Formula & Symmetry & System & Functional & Remark & Hole mass (harmonic mean over directions) [m_e] \\
\hline
C28H24N2O4S4 & P-1 & at 1.5 GPa & rVV10 & doubtful: the cell isn't fully relaxed & 9.120 \\